Calculations on the neutral oxygen vacancy (site 1 of 2) in YLuO3 (yttrium lutetium oxide) (R32) (supercell size: 30 atoms) with PBE yield an average displacement of first-nearest-neighbor atoms away from the defect site of 0.041 Å and a maximum host-atom displacement of 0.073 Å. Calculations on a neutral Li vacancy in LiHgP (R3m) (under +3% of biaxial strain in the (111) plane, 24-atom cell) with PBE yield an average displacement of first-nearest-neighbor atoms away from the defect site of 0.030 Å and a maximum host-atom displacement of 0.098 Å. With PBE, we obtain for a neutral Te-on-S antisite (site 2 of 2) in Cd3SSeTe (P3m1) (36-atom cell) an average displacement of first-nearest-neighbor atoms away from the defect site of 0.220 Å and a maximum host-atom displacement of 0.293 Å. With PBEsol, we obtain for a neutral Al vacancy in Ga3AlAs3Sb (Pm) (32-atom cell) an average displacement of first-nearest-neighbor atoms away from the defect site of -0.307 Å and a maximum host-atom displacement of 0.709 Å. Calculations on the neutral oxygen vacancy (site 3 of 4) in Ge3SiO8 (C2) (supercell size: 24 atoms) with r²SCAN yield an average displacement of first-nearest-neighbor atoms away from the defect site of -0.289 Å and a maximum host-atom displacement of 0.509 Å. With PBE, we obtain for the neutral rhodium vacancy in intermetallic RhPb2 (I4/mcm) (supercell size: 24 atoms) an average displacement of first-nearest-neighbor atoms away from the defect site of 0.012 Å and a maximum host-atom displacement of 0.050 Å. With PBE, we obtain for the neutral titanium vacancy in TiTaN2 (titanium tantalum nitride) (P-3m1) (supercell size: 36 atoms) an average displacement of first-nearest-neighbor atoms away from the defect site of 0.118 Å and a maximum host-atom displacement of 0.186 Å. Calculations on the neutral niobium vacancy in NbTaSSe3 (P3m1) (supercell size: 24 atoms) with PBE+D3(BJ) yield an average displacement of first-nearest-neighbor atoms away from the defect site of 0.016 Å and a maximum host-atom displacement of 0.098 Å. Calculations on the neutral selenium vacancy in ZrSSe (P3m1) (supercell size: 27 atoms) with rev-vdW-DF2 yield an average displacement of first-nearest-neighbor atoms away from the defect site of 0.305 Å and a maximum host-atom displacement of 0.305 Å. Calculations on the neutral aluminum vacancy in Ga3AlAs4 (gallium aluminum arsenide) (I222) (32-atom simulation cell, +0.5% equibiaxial strain parallel to (100)) with PBEsol yield an average displacement of first-nearest-neighbor atoms away from the defect site of -0.243 Å and a maximum host-atom displacement of 0.249 Å. With PBEsol, we obtain for the neutral platinum vacancy in L10 PdPt (32-atom simulation cell, -0.5% equibiaxial strain parallel to (001)) an average displacement of first-nearest-neighbor atoms away from the defect site of -0.044 Å and a maximum host-atom displacement of 0.062 Å. Calculations on the neutral silver vacancy (site 2 of 4) in intermetallic Ag9In2Sn (P2/m) (supercell size: 24 atoms) with PBEsol yield an average displacement of first-nearest-neighbor atoms away from the defect site of -0.035 Å and a maximum host-atom displacement of 0.127 Å. Calculations on the neutral cobalt vacancy in intermetallic Nb4Co4Sn3Pb (P-43m) (supercell size: 24 atoms) with PBEsol yield an average displacement of first-nearest-neighbor atoms away from the defect site of -0.044 Å and a maximum host-atom displacement of 0.134 Å. Calculations on the neutral zinc vacancy (site 1 of 2) in CdZnO2 (cadmium zinc oxide) (P3m1) (supercell size: 32 atoms) with PBEsol yield an average displacement of first-nearest-neighbor atoms away from the defect site of 0.196 Å and a maximum host-atom displacement of 0.224 Å. Calculations on a neutral aluminum-on-boron antisite in AlBN2 (P3m1) (36-atom simulation cell, -1% equibiaxial strain parallel to (0001)) with PBEsol yield an average displacement of first-nearest-neighbor atoms away from the defect site of 0.205 Å and a maximum host-atom displacement of 0.207 Å. With PBEsol, we obtain for the neutral selenium vacancy in rhombohedral germanium monoselenide (supercell size: 32 atoms) an average displacement of first-nearest-neighbor atoms away from the defect site of -0.199 Å and a maximum host-atom displacement of 0.818 Å. Calculations on a neutral sulfur-on-selenium antisite (site 2 of 2) in SnSSe (P3m1) (supercell size: 24 atoms) with PBE+D3(BJ) yield an average displacement of first-nearest-neighbor atoms away from the defect site of -0.019 Å and a maximum host-atom displacement of 0.021 Å. With PBEsol, we obtain for the neutral lithium vacancy in intermetallic Li3Mg3Hg2 (P-6m2) (supercell size: 24 atoms) an average displacement of first-nearest-neighbor atoms away from the defect site of -0.035 Å and a maximum host-atom displacement of 0.205 Å. Calculations on the neutral tungsten vacancy in strontium tungsten oxide (SrWO4) (C2/c) (supercell size: 24 atoms) with r²SCAN yield an average displacement of first-nearest-neighbor atoms away from the defect site of -0.494 Å and a maximum host-atom displacement of 0.553 Å. Calculations on a neutral Zn vacancy in Cu3Zn (P-6m2) (36-atom cell) with PBE yield an average displacement of first-nearest-neighbor atoms away from the defect site of -0.043 Å and a maximum host-atom displacement of 0.078 Å. With r²SCAN, we obtain for a neutral silicon-on-germanium antisite in spinel Ge2SiN4 (supercell size: 28 atoms) an average displacement of first-nearest-neighbor atoms away from the defect site of -0.064 Å and a maximum host-atom displacement of 0.073 Å. With PBE, we obtain for the neutral aluminum vacancy in CdInAlO4 (cadmium indium aluminum oxide) (R3m) (supercell size: 28 atoms) an average displacement of first-nearest-neighbor atoms away from the defect site of 0.210 Å and a maximum host-atom displacement of 0.290 Å. Calculations on a neutral In vacancy in CuAu-I ordered InGaAs2 (P-4m2) (32-atom cell) with PBEsol yield an average displacement of first-nearest-neighbor atoms away from the defect site of -0.368 Å and a maximum host-atom displacement of 0.408 Å. With PBE, we obtain for the neutral lithium vacancy (next to 4 Li and 4 Sb) in trilithium antimonide (Li3Sb) (Fm-3m) (supercell size: 32 atoms) an average displacement of first-nearest-neighbor atoms away from the defect site of -0.386 Å and a maximum host-atom displacement of 0.795 Å.